First-principles data

When cubic CaSnF6 (Fm-3m, #225) is calculated with PET-MAD-S 1.6 (machine-learned potential), the average volume per atom is 19 Å³/atom.
When rhombohedral Ir2CoAl4 (R-3m, #166) is calculated with DFT-PBEsol, the average volume per atom is 14 Å³/atom.
We ran HSE06+D3 on orthorhombic PSF3 (Pmn21, #31) (at 1.5 gigapascals) and found that its average volume per atom is 17 Å³/atom.
When Ca3AsClBr2 (P4/mmm) is calculated with TM, the average volume per atom is 28 Å³/atom.
When tetragonal Nb5Ag (P4/mmm, #123) is calculated with DFT (LDA), the average volume per atom is 17 Å³/atom.
We ran DFT-PBEsol on monoclinic BAl2N3 (Cc, #9) ((100) plane strained biaxially by +1%) and found that its average volume per atom is 9 Å³/atom.
When cubic MgNiCuZn (F-43m, #216) is calculated with PET-OMat-S (machine-learned potential), the average volume per atom is 13 Å³/atom.
We ran DFT-r2SCAN on YLiAu4 (R3m) and found that its average volume per atom is 18 Å³/atom.
We ran PET-OMAD-S (machine-learned potential) on tetragonal Sc3Ir2Cu (P4/mmm, #123) and found that its average volume per atom is 16 Å³/atom.
When Ag2HfAs2 (P-3m1) is calculated with r2SCAN-L, the average volume per atom is 20 Å³/atom.
When cubic CdPtNiPb (F-43m, #216) is calculated with DFT-PBEsol, the average volume per atom is 17 Å³/atom.
We ran DFT-r2SCAN on orthorhombic HfNbN2 (Pmm2, #25) and found that its average volume per atom is 11 Å³/atom.
When tetragonal In2Al2SbAs3 (P-4m2, #115) (ε_[001] = -1.5%, uniaxial) is calculated with DFT (LDA), the average volume per atom is 26 Å³/atom.
When rhombohedral Ga4Al3PAs6 (R3m, #160) (ε_[0001] = -3%, uniaxial) is calculated with DFT-HSE06, the average volume per atom is 22 Å³/atom.
We ran DFT-r2SCAN on tetragonal K2CaCdP2 (P-4m2, #115) and found that its average volume per atom is 28 Å³/atom.
When tetragonal CaScTaIr2 (I-4m2, #119) is calculated with rSCAN, the average volume per atom is 21 Å³/atom.